DFT results

- MgSnSi2O6 in R3, sheet, 3 layers: rev-vdW-DF2 (remark: doubtful) electron affinity 1.55 eV
- RbLiZnO2 in C2/m: r²SCAN+D3(BJ) V/N 13.4 Å³/atom
- BiBaS2F(100) surface in P4/nmm, 8.4 Å film: r2SCAN meta-GGA electron affinity 3.93 eV
- Cd3Zn2S2Se3 in R3m: DFT (PBEsol) (remark: without LO-TO splitting) ω_max(Γ) 317 cm^-1
- NbZrO4(110) surface in I41md, 4.8 Å film: SevenNet-0 (machine-learned potential) surface formation energy 0.86 J/m^2
- PtPdTa6 in Pm-3: N12-SX V/N 17.5 Å³/atom
- Au3CuV2 in Pm: r2SCAN meta-GGA (remark: doubtful: it includes the strain energy of another functional's geometry) mixing energy relative to VAu2 and VCu2 in the Cmcm structure 5.220 meV atom⁻¹
- AgPt5Mg6, (001)-oriented film, about 14 Å thick ({101} on the underlying tetragonal axes): DFT (PBEsol) electronic DOS in a window of about ±0.2 eV centered on the Fermi energy 0.287 states/eV per atom
- Hg5NaS6 in P1, far pair: rVV10 (remark: doubtful: the cell, or its vacuum, may be too small for this result) E(pair) − E(isolated defects) -0.219 eV
- RuV2(001) surface in Cmcm, 10.5 Å film: r2SCAN meta-GGA nearest-neighbor distance averaged over all atoms 2.526 Å, film thickness (nucleus to nucleus) 8.444 Å, min. internuclear distance 2.444 Å
- Bi2Ti6P in P-62m: MACE-MPA-0 (machine-learned potential) frequency of the lowest Γ-point optical mode (negative values denote imaginary frequencies) 81.93 cm^-1
- ZnHf2C in R-3m, V_Hf^0, 28-atom cell: DFT-LDA electronic DOS in a window of about ±0.4 eV centered on the Fermi energy 0.454 states/eV per atom
- In2Pd4La, (101)-oriented film, about 9 Å thick (on the ordered crystal's own axes), with Ga for the outermost In: r2SCAN meta-GGA electronic DOS in a window of about ±0.2 eV centered on the Fermi energy 0.408 states/eV per atom
- NbZrHfN2 in R3m, B_N (next to 3 Hf and 3 Zr), 12.5% B: PBEsol+DMFT max. long-lived d moment (PM state) 0.087 Bohr magnetons, largest instantaneous d-electron local moment 1.687 Bohr magnetons
- alpha-HfBaP2O8, As_O (site 3 of 3), 1 in 32: SCAN+rVV10 cell spin magnetic moment 1.001 Bohr magnetons, largest local magnetic moment (spin contribution) 0.373 Bohr magnetons
- L10 PtCo, Sb_Co, 1 in 16: N12 (remark: doubtful: it includes the strain energy of another functional's geometry) ΔE_sub -0.46 eV